{"compound": "stack with a mixed oxide of germanium (50%) and tantalum (50%) between amorphous SiO2 and amorphous HfO2", "method": "r2SCAN meta-GGA", "remark": "a learned potential made the glass", "threshold voltage shift [V]": -0.232, "Δt (thickness added to the stack) [Å]": 3.03, "formation energy E_f per cation (crystalline oxide reference) [eV]": 0.259}
{"compound": "cubic LuMg(100) on top of aragonite-type LaBO3(101)", "method": "r2SCAN+rVV10", "remark": "this method failed a lab check: work of separation", "work of separation per unit area [J/m²]": 1.32}
{"compound": "GaGeO3", "space_group": "P2_1/c", "system": "(110) face", "method": "r2SCAN meta-GGA", "remark": "perhaps lowered by a distortion", "surface formation energy [J/m²]": 0.53}
{"compound": "hexagonal Zr3Al3C5(0001) on top of tetragonal TiAl3(001)", "method": "r2SCAN+rVV10", "work of separation per unit area [J/m²]": 2.79, "minimum interfacial distance [Å]": 2.59, "Φ(Zr3Al3C5) − Φ(TiAl3) [eV]": -1.51}
{"compound": "Pt(111)/fluorite-type PbF2(111) interface", "method": "r2SCAN+rVV10", "interlayer distance at the interface [Å]": 2.16}
{"compound": "I-42d MgGeP2(001) on Pm-3m BaZrO3(100)", "method": "r2SCAN+rVV10", "work of separation per unit area [J/m²]": 1.24, "minimum interfacial distance [Å]": 1.72, "interfacial dipole [eV]": 2.99}
{"compound": "Ca6In2O", "space_group": "Fm-3m", "method": "r2SCAN meta-GGA", "work of adhesion at the interface with Mg(0001) calculated with the r2SCAN functional [J/m²]": 1.19, "specific interfacial energy in contact with magnesium (0001) using the r2SCAN functional [J/m²]": 0.14, "wetting ratio with the magnesium (0001) surface calculated using the r²SCAN meta-GGA": 0.972}
{"compound": "P-3m1 Ag2F(10-10) on I4/mmm Tb2O2Te(103)", "method": "r2SCAN+rVV10", "remark": "this method failed a lab check: work of separation", "work of separation per unit area [J/m²]": 1.47}